Computed values

Calculations on MoNbS4 in P-6m2 (+2.4% biaxial strain in the (0001) plane) with PBE+D3(BJ) (remark: without LO-TO splitting) yield a top optical phonon of 429 cm-1.